Calculated properties

BaScAs in P4/nmm, (101) surface, 7.9 Å film
functional: HSE
theoretical bandgap energy: 0.00 eV